Q: What does r²SCAN give for BiIr₂O₆ in P-31m?
A: The minimum Ir–O interatomic distance is 1.98 angstrom and the minimum Bi–O interatomic distance is 2.36 angstrom.

Q: What does r²SCAN give for KBiP2S6 in P21 (remark: signs depend on the cell's orientation)?
A: The piezo coefficient d14 is 8.0 pC/N, the piezo coefficient d16 is -44.0 pC/N, the piezo coefficient d21 is -11.3 pC/N, the piezo coefficient d22 is -77.4 pC/N, the piezo coefficient d23 is 35.1 pC/N and the piezo coefficient d25 is -13.3 pC/N.

Q: What does r²SCAN give for MgZn₇O₈ in P3m1 (absolute temperature 300 K)?
A: The median mean free path of heat-carrying phonons is 150 nm, the median vg of heat-carrying phonons is 2.7 km s⁻¹ and the median relaxation time τ of the heat carriers is 47 ps.

Task: estimate the r²SCAN result for Hf₂N₂S in P-3m1 (absolute temperature 600 K).
Answer: phonon thermal conductivity (κph) 6.5 W/mK, lattice thermal conductivity κl in the absence of isotopic disorder 6.5 W/mK, phonon thermal conductivity κph in grains of size 100 nm 4.7 W/mK, lattice thermal diffusivity αL 2.4 mm²/s, CV/V 2.71 MJ/(m³ K) and anharmonic linewidth/frequency (heat-capacity-weighted, %) 2.3